DFT results

## Ni8GeSi7 (space group P-1)
DFT (r2SCAN) results
first-stage gravimetric Al uptake capacity: 3.7 %

## Fe5Ir3 (space group Cmmm, No. 65)
DFT (r2SCAN) results
first-stage gravimetric Al uptake capacity: 2.5 %

## Sc4In2O (space group I4/mmm, No. 139)
DFT (r2SCAN) results
first-stage gravimetric Al uptake capacity: 16.9 %

## GaTi3N2 (space group P63/mmc)
DFT (r2SCAN) results
first-stage gravimetric Al uptake capacity: 44.7 %

## Nb4O5 (space group Cmmm, No. 65)
DFT (r2SCAN) results
first-stage gravimetric Al uptake capacity: 4.0 %